Calculated properties

Task: estimate the r²SCAN result for the La-Y-Ir-Ga compound LaYIr2Ga2 (P-3m1, #164).
Answer: field gradient Vzz (La) -14.2 ×10²¹ V/m², field gradient's asymmetry (La) 0.00, quadrupole coupling size (La) 70.9 MHz, highest NQR line (La) 15.2 MHz, field gradient Vzz (Y) -4.50 ×10²¹ V/m² and field gradient's asymmetry (Y) 0.00

Task: estimate the r²SCAN+U result for Pb3Mn3(TeO6)(PO4)2 (P321).
Answer: field gradient Vzz (P) -1.94 ×10²¹ V/m², field gradient's asymmetry (P) 0.00, field gradient Vzz (Te) 0.93 ×10²¹ V/m² and field gradient's asymmetry (Te) 0.09

Q: What does r²SCAN give for Tl2Pb2O3 (thallium lead oxide) (C2/c, #15)?
A: The field gradient Vzz (Tl) is 36.5 ×10²¹ V/m², the field gradient's asymmetry (Tl) is 0.83, the field gradient Vzz (Pb) is -38.9 ×10²¹ V/m² and the field gradient's asymmetry (Pb) is 0.72.

Task: estimate the r²SCAN result for Sr2Ag3AlGe4 (strontium silver aluminum germanide) (P-4m2, #115).
Answer: field gradient Vzz (Sr) 2.40 ×10²¹ V/m², field gradient's asymmetry (Sr) 0.34, quadrupole coupling size (Sr) 17.7 MHz, highest NQR line (Sr) 2.92 MHz, field gradient Vzz (Al) -1.09 ×10²¹ V/m² and field gradient's asymmetry (Al) 0.00

Task: estimate the r²SCAN result for Ba2CaO2Cl2 (I4/mmm).
Answer: field gradient Vzz (Ba) 0.043 ×10²¹ V/m², field gradient's asymmetry (Ba) 0.00, quadrupole coupling size (Ba) 0.243 MHz, highest NQR line (Ba) 0.121 MHz, field gradient Vzz (Ca) 9.95 ×10²¹ V/m² and field gradient's asymmetry (Ca) 0.00

Q: What does r²SCAN give for PdIn2Sn2 (I41/amd)?
A: The field gradient Vzz (Pd) is -0.39 ×10²¹ V/m², the field gradient's asymmetry (Pd) is 0.00, the quadrupole coupling size (Pd) is 6.22 MHz, the highest NQR line (Pd) is 1.87 MHz, the field gradient Vzz (In) is -14.1 ×10²¹ V/m² and the field gradient's asymmetry (In) is 0.36.

Q: What does r²SCAN+rVV10 give for Rb4IBr3 (Cmmm)?
A: The field gradient Vzz (I) is -1.20 ×10²¹ V/m², the field gradient's asymmetry (I) is 0.98, the quadrupole coupling size (I) is 20.0 MHz and the highest NQR line (I) is 5.32 MHz.

Q: What does r²SCAN give for the Mg-Al compound MgAl8 (I4/mmm, #139)?
A: The field gradient Vzz (Mg) is 0.17 ×10²¹ V/m², the field gradient's asymmetry (Mg) is 0.00, the quadrupole coupling size (Mg) is 0.799 MHz and the highest NQR line (Mg) is 0.240 MHz.

Q: What does r²SCAN give for Ag2CrO4 (silver chromium oxide) (Fddd, #70)?
A: The field gradient Vzz (O) is 3.77 ×10²¹ V/m², the field gradient's asymmetry (O) is 0.73, the quadrupole coupling size (O) is 2.33 MHz and the highest NQR line (O) is 0.644 MHz.

Task: estimate the r²SCAN+rVV10 result for CsAgAcBr5 (cesium silver actinium bromide) (C2/c, #15).
Answer: field gradient Vzz (Cs) 5.73 ×10²¹ V/m², field gradient's asymmetry (Cs) 0.68, quadrupole coupling size (Cs) 0.475 MHz, highest NQR line (Cs) 0.097 MHz, field gradient Vzz (Ag) -3.39 ×10²¹ V/m² and field gradient's asymmetry (Ag) 0.27

Task: estimate the r²SCAN result for La2Pd2Al3 (C2/m).
Answer: field gradient Vzz (La) 17.7 ×10²¹ V/m², field gradient's asymmetry (La) 0.97, quadrupole coupling size (La) 88.0 MHz, highest NQR line (La) 16.9 MHz, field gradient Vzz (Pd) 5.87 ×10²¹ V/m² and field gradient's asymmetry (Pd) 0.59

Task: estimate the r²SCAN result for the Sr-Sc-Pt-Zn compound SrScPt2Zn (I-4m2, #119).
Answer: field gradient Vzz (Sr) 6.15 ×10²¹ V/m², field gradient's asymmetry (Sr) 0.00, quadrupole coupling size (Sr) 45.3 MHz, highest NQR line (Sr) 7.55 MHz, field gradient Vzz (Sc) 1.54 ×10²¹ V/m² and field gradient's asymmetry (Sc) 0.00